DFT results

BEEF-vdW gives Ru$_8$W (space group I4/mmm) a density of states within about 0.2 eV of the Fermi energy of 1.206 states/eV per atom.

optB88-vdW predicts that rutile O$_2$W (space group P4$_2$/mnm) (at 1.5 GPa) has a density of states within about 0.2 eV of the Fermi energy of 0.317 states/eV per atom.